Formula, Space group, Method, Remark, Result
hexagonal SrAuH, "P6̄m2, No. 187", r²SCAN, -, V/N 22 Å³/atom
hexagonal Zr₆TcPb₂, "P6̄2m, No. 189", isotropic Eliashberg theory in PBEsol, -, superconducting transition temperature from isotropic Eliashberg theory 4.2 K
tetragonal SrLaON, "I4₁md, No. 109", "at 0 K, r2SCAN+rVV10", -, maximum r_ij^S 25.85 pm/V; maximum clamped electro-optic figure of merit n³r 355.1 pm/V; max. n³r^S/ε (ε parallel to the field) 6.72 pm/V
cubic Yb₄Pd₇Ge₆, "Im3̄m, No. 229", r²SCAN, -, formation energy from the elements -0.8 eV per atom
rhombohedral PaP₂S₆, "R3̄, No. 148", r²SCAN, -, V/N 24 Å³/atom
cubic LiMg₂Bi, "Fm3̄m, No. 225", "r2SCAN, from the optical spectrum", -, plasma frequency of the conduction electrons 5.26 eV
CaTa2O6, P-3, "r2SCAN, of the electrons alone, at long wavelengths", -, n 1.986; optical anisotropy Δn 0.329
orthorhombic LiN, "Immm, No. 71", r2SCAN+rVV10, the magnetic order is undecided, site magnetic moment (max.) 0.11 μ_B; saturation magnetization 0.16 T; absolute spin polarisation at the Fermi level 11 %; energetic preference for ferromagnetism over the lowest-lying alternative ordering 3 meV per magnetic atom
AgAu5, P4/mmm, isotropic Eliashberg theory in PBEsol, -, superconducting transition temperature from isotropic Eliashberg theory 0.0 K
cubic CaPtH₃, "Pm3̄m, No. 221", r²SCAN, -, "r2SCAN square-wire resistivity ρ (w = 8 nm, T = 300 K) 8.1 uOhm cm"
cubic rubidium hexafluorogermanate, -, G0W0 from r2SCAN (with r2SCAN's spin-orbit coupling added), -, "minimum vertical band gap from one-shot GW with spin-orbit coupling 11.60 eV; computed direct QP gap minus fundamental QP gap (G_0W_0, SOC included) 0.00 eV"
hexagonal Y₂HS₂, "P6₃/mmc, No. 194", r2SCAN+rVV10, -, D_calc 4.60 g/cm³; energy relative to the most stable decomposition products 77 meV atom⁻¹; cohesive energy (E_coh) 5.37 eV per atom; electronic DOS g(E_F) 0.35 per eV per atom
orthorhombic ZnBrCl, "Pna2₁, No. 33", r²SCAN, -, D_calc 3.54 g/cm³; energy relative to the most stable decomposition products 8 meV atom⁻¹; cohesive energy (E_coh) 2.57 eV per atom
orthorhombic Li₅Tl₂Pb₄, "Immm, No. 71", r2SCAN+rVV10, -, D_calc 8.59 g/cm³; energy relative to the most stable decomposition products 34 meV atom⁻¹; cohesive energy (E_coh) 2.53 eV per atom; electronic DOS g(E_F) 0.34 per eV per atom
tetragonal LiTbCr₂O₈, "P4̄n2, No. 118", r²SCAN, 4f moments left out, net magnetic moment μ 0.0 μB per atom
orthorhombic CsNa₂PS₄, "Pmn2₁, No. 31", a fit to the RPA's screening (on r2SCAN's bands), -, inverse screening radius 1.20 Å⁻¹